{"formula": "Zn2In2O5 (11-20)", "sg": "R3m", "case": "5.2 Å film", "xc": "HSE", "average nearest-neighbour interatomic distance [Å]": 1.990, "slab thickness d between the centres of the outermost atoms [Å]": 3.719, "minimum atomic pair distance r_min [Å]": 1.886}
{"formula": "Sc5PtIn4", "sg": "P4/mmm", "case": "(101) surface, 9.6 Å film", "xc": "r²SCAN", "average nearest-neighbour interatomic distance [Å]": 2.918, "slab thickness d between the centres of the outermost atoms [Å]": 9.066, "minimum atomic pair distance r_min [Å]": 2.587}
{"formula": "Zr2Zn3", "sg": "Fdd2", "case": "(100) surface, 4.6 Å film", "xc": "r²SCAN", "average nearest-neighbour interatomic distance [Å]": 2.720, "slab thickness d between the centres of the outermost atoms [Å]": 3.254, "minimum atomic pair distance r_min [Å]": 2.682}
{"formula": "IrPtNi3Al5 (110)", "sg": "P4mm", "case": "4.1 Å film", "xc": "r²SCAN", "average nearest-neighbour interatomic distance [Å]": 2.463, "slab thickness d between the centres of the outermost atoms [Å]": 2.212, "minimum atomic pair distance r_min [Å]": 2.414}
{"formula": "NaLuO2", "sg": "R-3m", "case": "(11-20) surface, 9.9 Å film", "xc": "HSE", "average nearest-neighbour interatomic distance [Å]": 2.197, "slab thickness d between the centres of the outermost atoms [Å]": 8.080, "minimum atomic pair distance r_min [Å]": 2.095}
{"formula": "AuIn2SnBi (11-20)", "sg": "P3m1", "case": "9.0 Å film", "xc": "r²SCAN", "average nearest-neighbour interatomic distance [Å]": 2.821, "slab thickness d between the centres of the outermost atoms [Å]": 8.186, "minimum atomic pair distance r_min [Å]": 2.687}
{"formula": "SrAu2Al2", "sg": "I4/mmm", "case": "(100) surface, 8.6 Å film", "xc": "r²SCAN", "average nearest-neighbour interatomic distance [Å]": 2.700, "slab thickness d between the centres of the outermost atoms [Å]": 6.325, "minimum atomic pair distance r_min [Å]": 2.542}
{"formula": "SrMg2Ag", "case": "thin film exposing the (001) face, about 13 Å thick, with Cd for the outermost Mg", "xc": "GGA-PBEsol", "average nearest-neighbour interatomic distance [Å]": 2.916, "thickness between the outermost atoms [Å]": 11.11, "d_NN between a substituted site and the rest of the film [Å]": 2.808}
{"formula": "BeZn3S4 (100)", "sg": "I-42m", "case": "7.8 Å film", "xc": "HSE", "average nearest-neighbour interatomic distance [Å]": 2.142, "slab thickness d between the centres of the outermost atoms [Å]": 8.292, "minimum atomic pair distance r_min [Å]": 2.017}
{"formula": "AlB2N2P (100)", "sg": "I-4m2", "case": "7.4 Å film", "xc": "r²SCAN", "average nearest-neighbour interatomic distance [Å]": 1.695, "slab thickness d between the centres of the outermost atoms [Å]": 6.463, "minimum atomic pair distance r_min [Å]": 1.494}
{"formula": "PtB", "case": "thin film exposing the (11-20) face, about 9 Å thick, with Ag for the outermost Pt", "xc": "GGA-PBEsol", "average nearest-neighbour interatomic distance [Å]": 1.980, "thickness between the outermost atoms [Å]": 8.201, "d_NN between a substituted site and the rest of the film [Å]": 2.290}
{"formula": "PtPdSi4 (11-20)", "sg": "R-3m", "case": "4.1 Å film", "xc": "r²SCAN", "average nearest-neighbour interatomic distance [Å]": 2.425, "slab thickness d between the centres of the outermost atoms [Å]": 2.309, "minimum atomic pair distance r_min [Å]": 2.420}
{"formula": "Sr2GeNAs (010)", "sg": "P21/m", "case": "3.9 Å film", "xc": "HSE", "average nearest-neighbour interatomic distance [Å]": 2.198, "slab thickness d between the centres of the outermost atoms [Å]": 3.046, "minimum atomic pair distance r_min [Å]": 1.778}
{"formula": "B20 MnSi", "sg": "P213", "case": "(001) surface, 8.9 Å film", "xc": "GGA-PBEsol", "average nearest-neighbour interatomic distance [Å]": 2.311, "slab thickness d between the centres of the outermost atoms [Å]": 7.537, "minimum atomic pair distance r_min [Å]": 2.273}
{"formula": "Ba2Au (100)", "sg": "I4/mcm", "case": "7.8 Å film", "xc": "r²SCAN", "average nearest-neighbour interatomic distance [Å]": 3.210, "slab thickness d between the centres of the outermost atoms [Å]": 6.929, "minimum atomic pair distance r_min [Å]": 3.191}
{"formula": "InAlO3 (100)", "sg": "Pnma", "case": "7.9 Å film", "xc": "HSE", "average nearest-neighbour interatomic distance [Å]": 1.900, "slab thickness d between the centres of the outermost atoms [Å]": 7.027, "minimum atomic pair distance r_min [Å]": 1.797}
{"formula": "AgNiS2 (11-20)", "sg": "P63/mmc", "case": "5.0 Å film", "xc": "r²SCAN", "average nearest-neighbour interatomic distance [Å]": 2.229, "slab thickness d between the centres of the outermost atoms [Å]": 3.373, "minimum atomic pair distance r_min [Å]": 2.168}
{"formula": "La3NTeSe (010)", "sg": "P21/m", "case": "4.2 Å film", "xc": "r²SCAN", "average nearest-neighbour interatomic distance [Å]": 2.614, "slab thickness d between the centres of the outermost atoms [Å]": 3.694, "minimum atomic pair distance r_min [Å]": 2.153}
{"formula": "YSc4Ir5 (110)", "sg": "P4/mmm", "case": "9.1 Å film", "xc": "r²SCAN", "average nearest-neighbour interatomic distance [Å]": 2.742, "slab thickness d between the centres of the outermost atoms [Å]": 7.504, "minimum atomic pair distance r_min [Å]": 2.663}
{"formula": "MgZr2Mo (110)", "sg": "P4/mmm", "case": "7.2 Å film", "xc": "r²SCAN", "average nearest-neighbour interatomic distance [Å]": 2.845, "slab thickness d between the centres of the outermost atoms [Å]": 4.886, "minimum atomic pair distance r_min [Å]": 2.710}
{"formula": "CdCl2", "sg": "R-3m", "case": "two-dimensional crystal, 5 layers", "xc": "r2SCAN+D3(BJ)", "average nearest-neighbour interatomic distance [Å]": 2.643, "thickness between the outermost atoms [Å]": 26.37, "average interlayer spacing [Å]": 5.869}
{"formula": "ZnIr2Sn2 (10-11)", "sg": "P-3m1", "case": "12.4 Å film", "xc": "r²SCAN", "average nearest-neighbour interatomic distance [Å]": 2.648, "slab thickness d between the centres of the outermost atoms [Å]": 11.30, "minimum atomic pair distance r_min [Å]": 2.590}
{"formula": "NbNi3 (001)", "sg": "Pmmn", "case": "4.5 Å film", "xc": "r²SCAN", "average nearest-neighbour interatomic distance [Å]": 2.448, "slab thickness d between the centres of the outermost atoms [Å]": 2.709, "minimum atomic pair distance r_min [Å]": 2.433}
{"formula": "CdAs2 (100)", "sg": "Pna21", "case": "10.3 Å film", "xc": "r²SCAN", "average nearest-neighbour interatomic distance [Å]": 2.482, "slab thickness d between the centres of the outermost atoms [Å]": 8.253, "minimum atomic pair distance r_min [Å]": 2.406}